crystal, symmetry, system, functional, surface energy [J/m2]
Li₃SbO₄ (lithium orthoantimonate), "I4̄3m, no. 217", (100) face, r²SCAN, 0.67
sodium mercury telluride Na₄HgTe₂, "P4/mmm, no. 123", (112) face, r2SCAN+rVV10, 0.35